DFT results

Calculations on Na₈O₈SiTi (P1, No. 1) with GGA-PBEsol yield a volume of 13.5 Å³/atom.
Calculations on GaAl4P2Sb3 (Cm) with HSE06@PBE yield a theoretical widest gap near the Fermi level of 0.899 eV and a theoretical gap between filled and empty levels of 0.899 eV.
Calculations on a 2D sheet of BiSbSnTe₄ (R3m, No. 160) (1 layer) with r2SCAN+rVV10 (remark: doubtful: it includes the strain energy of another functional's geometry) yield a formation energy of -0.19 eV/atom.
Calculations on ordered In₀.₅Al₀.₅As (P3m1, No. 156) with r²SCAN yield a volume of 25.5 Å³/atom.
Calculations on the (100) surface of Nb3MoCN2 (I4mm) (10.9 Å film) with GGA-PBEsol yield a theoretical band gap of 0.00 eV.
Calculations on the AlBN₂(010) surface (Pmc2₁, No. 26) (20.1 Å film) with GGA-PBEsol yield an ionization energy of 5.31 eV.
Calculations on an As-on-Si substitution in FeSi-type cobalt monosilicide (1 in 16) with PET-OMat-S (machine-learned potential) yield a substitution energy of 1.56 eV.
Calculations on the PtTe(112̄0) surface (R3̄m, No. 166) (4.0 Å film) with PW91 yield a density of states within about 0.2 eV of the Fermi level of 0.655 states/eV per atom.
With GGA-PBE, we obtain for the (100) surface of PtNiAl2 (Pmn21) (8.3 Å film) a surface energy of 1.60 J/m2.
Calculations on a Pb-on-Al substitution (next to 4 As) in Al₂As₂InSb (Imm2, No. 44) (1 in 10) with r²SCAN (remark: doubtful: the moment doesn't fit the electron count, so bands are partly filled on this k-mesh) yield a net spin moment of the cell of 0.758 μB and a largest spin moment on one atom of 0.070 μB.
With BLYP, we obtain for ordered Na₀.₈Li₀.₂F (R3̄m, No. 166) a theoretical widest gap near the Fermi level of 6.577 eV and a theoretical gap between filled and empty levels of 6.577 eV.
With r²SCAN, we obtain for the (010) surface of PtPdGeSi (Pmc21) (12.2 Å film) a work function of 4.28 eV.
Calculations on Ga2AlAs2Sb (Imm2) with PBEsol+D3(BJ) yield a hole mass (harmonic mean over directions) of 0.095 m_e.
Calculations on IS₄Ti₂Y (P4/mmm, No. 123) with MACE-MPA-0 (machine-learned potential) (remark: doubtful: it relaxed to a cell whose proportions differ from the given one's by over 8%) yield an elastic constant C44 of 6.70 GPa.
With GGA-PBE, we obtain for Be₃O₄Zn (Amm2, No. 38) a volume of 8.6 Å³/atom.
Calculations on the zincblende aluminum monophosphide(110) surface (5.8 Å film) with DFT-LDA yield an ionization energy of 5.73 eV.
Calculations on a Li-on-Be substitution (site 3 of 3) in Al₄Be₅Fe₂ (C2/m, No. 12) (1 in 15) with DFT-LDA yield a density of states within about 0.4 eV of the Fermi level of 0.389 states/eV per atom.
With GGA-PBEsol, we obtain for the (010) surface of In2GaAl2P5 (Cm) (6.0 Å film) an electron affinity of 4.83 eV.
Calculations on the ordered TiGe₀.₅Si₁.₅(100) surface (C2, No. 5) (4.2 Å film) with GGA-PBEsol yield a work function of 4.30 eV.
Calculations on molybdenum mononitride (I4/mmm, No. 139) with DFT-LDA yield a formation energy of -0.69 eV/atom. As measured, MoN (phase not stated) has a formation enthalpy of -70 kJ/mol, or -0.363 eV/atom.
With r²SCAN, we obtain for a neutral H interstitial in zincblende magnesium monoxide (32-atom cell, O-rich) (remark: doubtful) a formation energy of 3.08 eV.
With PET-OMAD-S (machine-learned potential), we obtain for Nb3V (Fm-3m) a formation energy of 0.05 eV/atom.
With SCAN, we obtain for AlGaN₄Zn₃ (Cc, No. 9) a hole mass (harmonic mean over directions) of 1.091 m_e.
With DFT-LDA, we obtain for a 2D sheet of ordered Hf₀.₅Ti₀.₅S₂ (C2/c, No. 15) (2 layers) an ionization energy of 6.25 eV.
With DFT-LDA, we obtain for the neutral N vacancy (site 6 of 6) in GaIn₅N₆ (P3m1, No. 156) (36-atom cell, from the pure elements) (remark: doubtful: it includes the strain energy of another functional's geometry) a formation energy of 2.31 eV.
Calculations on AlBiO₃ (C2/m, No. 12) with GGA-PBE yield a volume of 13.0 Å³/atom.
With GGA-PBE, we obtain for the hexagonal GaInO₃(101̄0) surface (P6₃/mmc, No. 194) (11.5 Å film) an ionization energy of 5.90 eV.
Calculations on ordered SnSe₁.₂₅S₀.₇₅ (P1, No. 1) with PBE0 yield a theoretical band gap of 2.95 eV.
Calculations on a neutral Ga-on-As antisite defect (next to 4 Ga) in AlAs₂Ga₂P (P3m1, No. 156) (24-atom cell) with PBE+D3 (remark: doubtful) yield a theoretical widest gap near the Fermi level of 0.343 eV.
Calculations on ordered Ge₀.₂₅Si₀.₇₅ (Pmma, No. 51) with GGA-PBEsol yield a theoretical widest gap near the Fermi level of 0.355 eV and a theoretical gap between filled and empty levels of 0.355 eV.
Calculations on the HfMo₂Si₄Ti(100) surface (C2/m, No. 12) (6.3 Å film) with GGA-PBEsol yield a surface energy of 2.51 J/m2.
With GGA-PBEsol, we obtain for GaN₆Sc₄Y (P2/m, No. 10) a shear modulus (Hill average) of 130.5 GPa, a Young's modulus (Hill average) of 321.3 GPa and a Poisson's ratio (Hill average) of 0.231.